First-principles data

We ran r²SCAN on an O atom (bonded to 2 In and 1 Zn; 3.54 Å from the defect) at an O vacancy (charge 0; the missing O was bonded to 1 Ga and 3 Zn; nearest metals Zn at 1.7 Å, Ga at 1.8 Å, Zn at 2.2 Å, Zn at 3.3 Å and Zn at 3.5 Å) in reduced-density amorphous InGaZnO4 (ρ = 5.53 g cm⁻³) (remark: such values missed their lab check; a learned potential made the glass) and found that its ¹⁷O C_Q is 4.78 MHz and its EFG asymmetry parameter η is 0.52.
We ran HSE06 on r2SCAN geometries on an O atom (bonded to 1 Ga and 3 Zn; 3.67 Å from the defect) at an O vacancy holding one H (charge -1; as H on metal; the missing O was bonded to 1 In and 3 Zn; nearest metals Ga at 1.5 Å, In at 1.8 Å, Zn at 2.5 Å, Zn at 2.6 Å and Zn at 3.3 Å) in amorphous In-Ga-Zn oxide (In:Ga:Zn = 1:1:4) (remark: such values missed their lab check; a learned potential made the glass; metals trap two of the electrons, and in HSE06 such forms are almost never as stable as charge +1) and found that its ¹⁷O C_Q is 4.17 MHz.
When an O atom (bonded to 3 In and 1 Zn; to 2 In and 2 Zn without the defect; 3.84 Å from the defect) at an O vacancy holding one H (charge +1; as H on metal; the missing O was bonded to 1 In and 3 Zn; nearest metals Zn at 1.6 Å, Zn at 2.3 Å, In at 2.3 Å, Zn at 2.9 Å and Zn at 3.6 Å) in In-Zn-O in the amorphous phase (In:Zn at. ratio 1:2) is calculated with HSE06 on r2SCAN geometries (remark: such values missed their lab check; a learned potential made the glass; includes a lasting rearrangement of the glass), the ¹⁷O C_Q is 2.24 MHz.
We ran LAK on r2SCAN geometries on an O atom (bonded to 4 In at 2.14 to 2.32 Å) in In2O3 with an amorphous structure (undefected host, quenched structure no. 2) (remark: such values missed their lab check; a learned potential made the glass; the sign means little, as η is near 1) and found that its ¹⁷O C_Q is -1.52 MHz.
We ran r²SCAN on an O atom (bonded to 2 Ga and 1 Zn; 2.50 Å from the defect) at an O vacancy holding one H (charge -1; as H on metal; the missing O was bonded to 2 In, 1 Ga and 1 Zn; nearest metals In at 2.0 Å, In at 2.2 Å, Ga at 2.2 Å, Zn at 2.3 Å and Ga at 3.5 Å) in amorphous In-Ga-Zn-O (In:Ga:Zn = 1:3:2) (remark: such values missed their lab check; a learned potential made the glass; metals trap two of the electrons, and in HSE06 such forms are almost never as stable as charge +1; the sign means little, as η is near 1) and found that its ¹⁷O C_Q is 3.14 MHz and its EFG asymmetry parameter η is 0.91.
We ran r2SCAN with semicore states on an O atom (bonded to 2 In and 2 Zn at 2.09 to 2.14 Å) in amorphous In-Ga-Zn-O (In:Ga:Zn = 4:2:3) (undefected host, quenched structure no. 2) (remark: such values missed their lab check; a learned potential made the glass) and found that its ¹⁷O C_Q is 2.38 MHz.
When an O atom (neighbours Ga at 1.95 Å (which has 4 O), In at 2.10 Å (6 O), In at 2.12 Å (6 O); 3.27 Å from the defect) at an O vacancy (charge 0; the missing O was bonded to 1 Ga and 2 Zn; nearest metals Ga at 1.6 Å, Zn at 1.7 Å, Zn at 1.7 Å, Zn at 3.0 Å and Zn at 3.2 Å) in amorphous In-Ga-Zn-O (In:Ga:Zn = 5:1:3) is calculated with r²SCAN (remark: such values missed their lab check; a learned potential made the glass; the sign means little, as η is near 1), the ¹⁷O C_Q is -4.35 MHz and the EFG asymmetry parameter η is 0.87.
We ran LAK on r2SCAN geometries on an O atom (bonded to 1 In and 2 Ga; 2.89 Å from the defect) at interstitial H (charge -1; as H on metal; nearest metals Ga at 1.6 Å, Ga at 2.2 Å, Ga at 3.2 Å, Ga at 3.3 Å and In at 3.4 Å) in amorphous In-Ga-Zn oxide (In:Ga:Zn = 1:4:1) (remark: such values missed their lab check; a learned potential made the glass; usually not the lowest form at this charge; includes a lasting rearrangement of the glass) and found that its ¹⁷O C_Q is 4.63 MHz.